Computed values

crystal & symmetry & theory & density [g/cm³] & mean distance to the nearest neighbour [Å] & lattice constant a [Å] & lattice constant b [Å] & lattice constant c [Å] & mean distance from the Co site to its 12 nearest neighbours [Å] \\
\hline
Co3Pt3NiSn & Amm2 & DFT-r2SCAN & 14.04 & 2.571 & 3.684 & 7.573 & 7.968 & 2.688 \\